Calculated properties

harmonic transition-state theory on r²SCAN+rVV10//rev-vdW-DF2 gives the Langmuir–Hinshelwood step MoOF4* + H* → MoOF3* + HF* on the (110) surface of Mo precovered with 10.7 H per nm² (periodic surface cell of 1.12 square nanometres) (remark: the same calculation in rev-vdW-DF2 missed its lab check on clean surfaces' barriers; the barrier may be too high, as the path starts above the reactants' lowest state; the barrier may be too low, as DFT didn't follow the whole path; may be too fast, as any rise to the separated fragments isn't counted) a log10 of the forward rate constant in s⁻¹ (200 °C, per site at unit coverages) of -4.9, a log10 of the forward rate constant in s⁻¹ (300 °C, per site at unit coverages) of -1.7 and a log10 of the forward rate constant in s⁻¹ (400 °C, per site at unit coverages) of 0.6. r²SCAN+rVV10 predicts that polar orthorhombic (Pca21) HfO2 with In on 6.25% of the cation sites and compensating vacancies on 1.56% of the O sites (clamped to the polar phase's (111) plane at -2% biaxial strain, in its own lowest orientation, one quasi-random Hf30In2O63 cell) has a mean Bader charge of In of 2.01 e, a mean Bader charge of Hf of 2.72 e and a mean Bader charge of O of -1.36 e. LDA on r²SCAN+rVV10 geometries gives a free-standing (001) film of 6 cation layers cut from monoclinic (P21/c) ZrO2 (2×1 cell, bare, doped with 1 Ca for Zr and 1 O vacancy per 54 Å² cell, dopants in the outermost cation layer) (remark: not checked against measurements) a solution energy (taking up rock-salt CaO and giving off monoclinic ZrO2) of -0.841 eV per Ca and a change on doping in the vacuum-level step (face near the dopants minus far face) of -1.37 eV. HSE06 predicts that the carbon–lanthanum complex (C_Al–La_Al) in sapphire (Al2O3) (energetically preferred configuration in each charge state) (remark: not checked against measurements) has a relaxation volume (charge +1, Fermi level at the valence band top) of 20.0 Å³, a relaxation volume (charge +1, Fermi level at the conduction band bottom) of 28.2 Å³, a slope of the formation energy with tensile biaxial strain in the (001) plane (charge +1, Fermi level at the valence band top) of -404 meV/%, a slope of the formation energy with tensile strain under uniaxial stress along [100] (charge +1, Fermi level at the valence band top, minimum over orientations) of -177 meV/% and a slope of the formation energy with tensile strain under uniaxial stress along [100] (charge +1, Fermi level at the valence band top, maximum over orientations) of -111 meV/%. rev-vdW-DF2//r²SCAN+rVV10 gives the reaction GeH2* → Ge* + H2(g) (elimination from an adsorbed fragment; the group's H leaves with one of its own H atoms) bridging the two atoms of one dimer (Ge and Ge) on hydrogen-passivated (2×1) reconstruction of the germanium (001) surface, outside the reaction site (2.56 nm² simulation cell) (remark: not checked against measurements; the surface rearranged as it relaxed) an activation barrier of 0.92 eV and a reverse barrier (from the adsorbed products) of 0.64 eV. r²SCAN+rVV10 gives a shorted capacitor of wurtzite Al0.86B0.14N (0001) between Mo(111) electrodes (8 cation planes thick, ordered alloy with zigzag chains of the rarer cation, bcc Mo strained to fit the film, abrupt single-domain model, at the interface that the polarization points toward) (remark: not checked against measurements; the film reconstructed here) an areal density of contacts from the film's Al to the electrode's Mo of 23.3 per nm², a shortest length of contacts from the film's Al to the electrode's Mo of 2.59 Å and a mean length of contacts from the film's Al to the electrode's Mo of 2.87 Å. HSE06 predicts that a Si vacancy with added 2 H near the interface of amorphous SiO2 on amorphous InGaZnO4 (1.8 Å into the amorphous SiO2 from interface 1) (remark: one site in one model; includes a wider rearrangement of the stack; an unsure charge correction; not checked against measurements) has a binding energy (positive if bound) relative to 2 separate atoms of interstitial H 4.1 Å into the amorphous SiO2 (Fermi level at the CBM of amorphous InGaZnO4) of 4.64 eV. r²SCAN+rVV10 gives the band of the symmetric Hf-O stretch of O bonded to C and Hf (mixed with the O-C stretch of CH3 bonded to O; one mode per cell) at the reacting site after the step O-Hf(OMe)3* + H2O → O-Hf(OH)(OMe)2* + MeOH (earlier: Hf(OMe)4 monomer binds at O-H and loses OMe as MeOH) on low-cristobalite SiO2(101) (single-silanol coverage: 4.9 nm⁻²) (slab model with a cell area of 1.6 nm²) (remark: such values missed their lab check in r2SCAN+rVV10; the product may have lower forms; less sure, as it couples to atoms that were held) a harmonic wavenumber of 507 cm-1 and a harmonic wavenumber with D in place of H of 477 cm-1. r²SCAN on r²SCAN+rVV10 geometries gives a surface Ir atom (bonded to 9 Ir, and to Cl of the adsorbate; level with the adsorbate-free surface's top heavy atom; one of 3 alike) beside the adsorbed product of the step TiCl4 → TiCl3* + Cl* on clean Ir(111) (coverage = 0.98/nm2) (remark: the product may have lower forms) a Bader charge of Ir (ground state) of 0.05 e, a Bader charge of Ir (with the core hole, counting its charge) of -0.11 e and a range of the initial-state Ir 4f7/2 shifts over the like atoms (highest less lowest) of 0.10 eV. r2SCAN gives vacancy-mediated migration of sodium in Pd2Si (#189) (on the Pd sublattice, in a pair with one Pd vacancy) (remark: not checked against measurements) a solute-vacancy binding energy (positive if they attract) of 0.05 eV. r²SCAN on r²SCAN+rVV10 geometries gives the reaction Si-O + CH3OH → Si-OCH3 + H-O of one molecule with one Si-O bond in a-HfSiO4 (site-averaged over 3 representative bonds) (remark: barely checked against measurements; a learned potential made the glass; probably about 0.2 eV too low, to judge by coupled cluster on molecules; the search is unsure in glasses with a metal; at some sites the attacked bond doesn't fully break; at some sites a higher saddle may lie on the way) a transition-state energy (relative to the free gas and the empty glass) of 2.26 eV. rev-vdW-DF2 gives the band of the Al-N stretch of NH2 bonded to Al (the higher in wavenumber of 2 such; one mode per cell) at the reacting site before the step N-H* + HfCl4 → N-HfCl3* + HCl on (10-10) surface of AlN with one NH2 group bonded to each outermost aluminum and one hydrogen atom to each outermost nitrogen (slab model with a cell area of 0.9 nm²) (remark: less sure, as it couples to atoms that were held) a harmonic wavenumber of 744 cm-1. r²SCAN on r²SCAN+rVV10 geometries gives a Cl atom (bonded to Al; accepting an H bond from N; one of 3 alike) of intact adsorbed AlCl3 on β-Si3N4(10-10) with 4.5 NH2 and 4.5 NH per nm² (coverage 0.76 per nm²) a Bader charge of Cl (ground state) of -0.82 e, a Bader charge of Cl (with the core hole, counting its charge) of -0.01 e, an adsorbate's gain of Bader electrons with the core hole (which overstates the charge transfer) of 0.12 and a range of the initial-state Cl 2p3/2 shifts over the like atoms (highest less lowest) of 0.22 eV. rev-vdW-DF2 gives solid Gd(C13H28N3)3 (C13H28N3 has SMILES CC(C)N=C([N-]C(C)C)N(C(C)C)C(C)C) (molecular crystal, space group P21/c, Z = 4 in the primitive cell, hypothetical structure based on the Ce analogue) a mean Gd-N bond length of 2.413 Å, a shortest intermolecular H-H contact of 2.09 Å, a shortest intermolecular C-H contact of 2.78 Å and a shortest intermolecular C-C contact of 3.45 Å. HSE06 gives the aluminum–tantalum complex (Al_Zr–Ta_Hf) in ZrHfO4 (#7) (polar orthorhombic phase, Hf and Zr in alternate (001) planes, charge +1, spin 1/2, about C1 symmetry, nucleus: O with 1 Al at 1.96 Å, 1 Hf at 2.32 Å and 1 Zr at 2.48 Å, with the most spin) (remark: a lower, rearranged state exists) an isotropic ¹⁷O hyperfine coupling a of -50.4 MHz, an axial ¹⁷O hyperfine coupling b (A∥ = a + 2b) of -123 MHz, a quadrupole coupling eQVzz/h of ¹⁷O of -13.3 MHz, a field-gradient asymmetry η of 0.31, a net spin on the atom (in its Voronoi cell) of 0.819 electrons and a net s spin on the atom (in its PAW sphere) of 0.012 electrons. ωB97X-D3(BJ) predicts that the gas-phase formation of Ru(CH3)3Cl and Al(CH3)2Cl from Ru(CH3)2Cl2 and Al(CH3)3 via ligand exchange has a Ru-Cl distance (reacting bond in the first reactant) of 2.22 Å, a Ru-Cl Mayer bond order (reacting bond in the first reactant) of 1.02, a Hirshfeld charge on the Ru in the first reactant of 0.53 e, a Al-C distance (reacting bond in the second reactant) of 1.96 Å, a Al-C Mayer bond order (reacting bond in the second reactant) of 1.05 and a Hirshfeld charge on the Al in the second reactant of 0.59 e. r²SCAN on HSE06 geometries predicts that Be on Hf's site in monoclinic HfO2 (P21/c) (charge -1, spin 1/2, about C1 symmetry, nucleus: Hf with 7 O at 2.03 to 2.24 Å, 2.24 Å from the atom with the most spin) (remark: this charge is never the stable one; the isotropic part lacks core polarization) has an isotropic ¹⁷⁷Hf hyperfine coupling a of -10.9 MHz and an axial ¹⁷⁷Hf hyperfine coupling b (A∥ = a + 2b) of -0.67 MHz. RPBE//rev-vdW-DF2 predicts that the reaction CCHCH2CHC* + O* → CCHCHCHC* + OH* on the Pt(111) surface has an activation barrier from the separately adsorbed reactants of 1.35 eV. rev-vdW-DF2 on r²SCAN+rVV10 geometries predicts that one Ar atom in a-GeO2 (at one cell's bottleneck, in a ring of 7 Ge and 7 O atoms, centred 1.51 Å from the nearest atom of the undisturbed glass, closest contact Ar to O 2.69 Å) (remark: not checked against measurements; a learned potential made the glass) has a barrier to permeation (highest point of the easiest path through the glass, relative to the free gas) of 1.69 eV and a barrier to diffusion (highest point of the easiest path through the glass, relative to the lowest site) of 1.94 eV. r2SCAN gives C diffusion along the Si-terminated 3C-SiC(111)/Cu(111) coincidence interface (commensurate 13:9 interface supercell, rotated 13.9°, SiC strained -1.4%/-1.4%) (remark: this method missed its lab check; an idealized interface) a segregation energy from its most stable site in bulk Cu (negative if bound) of -0.48 eV. r²SCAN on r²SCAN+rVV10 geometries predicts that an O atom (bonded to C and Si, and to Ti of the surface; O-C 1.42 Å, O-Si 1.78 Å, O-surface Ti 2.10 Å; one of 2 alike) of intact adsorbed Si(OEt)4 on clean (100) surface of TiN (coverage = 0.86/nm2) (remark: the hole is probably overscreened in this small cell) has a Bader charge of O (with the core hole, counting its charge) of -0.81 e and an adsorbate's gain of Bader electrons with the core hole (which overstates the charge transfer) of 0.43. r2SCAN predicts that an O atom (bonded to 2 Ga and 1 Zn; 2.85 Å from the defect) at interstitial H (charge -1; as H on metal; nearest metals Ga at 1.5 Å, Zn at 2.3 Å, Ga at 3.1 Å, Ga at 3.2 Å and Ga at 3.2 Å) in amorphous In-Ga-Zn-O (In:Ga:Zn = 1:2:1) (remark: such values missed their lab check; a learned potential made the glass; usually not the lowest form at this charge) has a quadrupole coupling C_Q of ¹⁷O of 5.19 MHz and a field-gradient asymmetry η of 0.47. G₀W₀@r²SCAN + r²SCAN relaxation energies predicts that lead substituting for boron in Al7BN8 (#8) (chemically ordered alloy) (remark: spin-orbit coupling matters here, and is left out; a charge may not be stable; the host's gap may be too narrow; not converged with the cell's size; not checked against measurements) has a transition level above valence band (+1/0) of 3.07 eV and a transition level above valence band (0/-1) of 3.15 eV. r²SCAN+rVV10//rev-vdW-DF2 predicts that SiH3SiH2 on the (211) surface of rhodium precovered with 3.7 silicon atoms per nm² (periodic surface cell of 1.07 square nanometres) (remark: the same calculation in rev-vdW-DF2 missed its lab check on clean surfaces; a bond is so stretched that an adsorbate may be little more than its pieces; a pose with a barely broken bond is lower; an adsorbed state may be short-lived; the clean surface was searched harder than the layer; the slab's lower magnetic state isn't used) has a change in adsorption energy from the clean surface (positive if weaker) of 0.16 eV. harmonic transition-state theory on r²SCAN+rVV10//rev-vdW-DF2 predicts that the reaction NiHCl* + H* → NiCl* + H2* on the Ni(111) surface (remark: the same calculation in rev-vdW-DF2 missed its lab check on barriers) has a log10 of the forward rate constant in s⁻¹ (200 °C, per site at unit coverages) of 2.1, a log10 of the forward rate constant in s⁻¹ (300 °C, per site at unit coverages) of 4.2, a log10 of the forward rate constant in s⁻¹ (400 °C, per site at unit coverages) of 5.7 and a log10 of the backward rate constant in s⁻¹ (300 °C, per site at unit coverages) of 12.4. HSE06-D3(BJ)//r²SCAN+rVV10 gives the reaction O-H* + InMe3 → O-InMe2* + CH4 (first ligand exchange) on 4H-SiC(0001) with 1 ML OH (one per top Si) (computational cell spanning 0.98 nm^2) (remark: on the hexagonally stacked one of this polytype's two terraces) a lowest unoccupied level of the slab (after the step, with any gaseous product gone, relative to vacuum) of -2.96 eV. RPBE//rev-vdW-DF2 predicts that the splitting of SiH3CH3* into CH3* and SiH3* on the silicon-terminated (10-12) face of TaSi2 already carrying 17.7 adsorbed tantalum atoms per square nanometer (periodic surface cell of 1.53 square nanometres) (remark: the layer has a lower arrangement that the search missed; the barrier may be too high, as the path starts above the reactants' lowest state; the clean surface's value is doubtful) has an energy of the transition state less that on the clean surface, both relative to the gas of -2.51 eV. r²SCAN on rescaled RPBE geometries predicts that the P–vacancy complex in Co (#225) (FM, P coordinated by 12 Co, including the vacancy formation energy, relative to P2 gas) (remark: not checked against measurements; this functional tends to overestimate metals' moments) has a solution energy (without zero-point energy) of -1.08 eV and a solution energy (with zero-point energy from RPBE) of -1.07 eV. transition-state theory on PBEsol with r²SCAN+rVV10's prefactor gives one adsorbed Sb atom on an Cu(110) substrate (remark: the same calculation in r2SCAN+rVV10 missed its lab check on barriers) a rate per path of hopping in the easiest direction (25 °C) of 3.6e+06 s⁻¹, a rate per path of hopping in the easiest direction (100 °C) of 5.1e+07 s⁻¹, a rate per path of hopping in the easiest direction (250 °C) of 1e+09 s⁻¹ and a rate per path of hopping in the easiest direction (400 °C) of 5.4e+09 s⁻¹. harmonic transition-state theory on r²SCAN+rVV10//rev-vdW-DF2 gives the reaction CH3C(CH)OH* → CH3C(CH)O* + H* on Al/Ru-terminated RuAl(110) (remark: the same calculation in rev-vdW-DF2 missed its lab check on barriers; the slab's lower magnetic state isn't used) a log10 of the forward rate constant in s⁻¹ (200 °C) of 7.9, a log10 of the forward rate constant in s⁻¹ (300 °C) of 8.8, a log10 of the forward rate constant in s⁻¹ (400 °C) of 9.4 and a log10 of the backward rate constant in s⁻¹ (300 °C, per site at unit coverages) of -1.3. r2SCAN predicts that an O atom (bonded to 2 In and 1 Ga; 2.06 Å from the defect) at an O vacancy (charge +2; the missing O was bonded to 2 In and 2 Ga; nearest metals Ga at 2.3 Å, In at 2.3 Å, Ga at 2.4 Å, In at 2.6 Å and Ga at 3.4 Å) in amorphous In-Ga oxide (In:Ga = 3:1) (remark: not checked against measurements; a learned potential made the glass; includes a lasting rearrangement of the glass; without the cell's charged background, about 0.2 eV higher per unit of positive charge; with the core hole its sign may differ) has an initial-state O 1s binding-energy shift (relative to its element's mean in the defect-free film) of 0.25 eV and an initial-state O 1s binding-energy shift (relative to the same atom without the defect) of 0.56 eV. r²SCAN+rVV10//rev-vdW-DF2 gives Ru(dmpd)2 adsorbed on Ru(0001) precovered with 5.0 H per nm² (1.59 nm² cell, dmpd: 2,4-dimethylpentadienyl) (remark: the same calculation in rev-vdW-DF2 missed its lab check on clean surfaces; the search may have missed a lower arrangement of the layer) an adsorption energy (negative if bound) of -1.81 eV and a change in adsorption energy from the clean surface (positive if weaker) of 0.14 eV.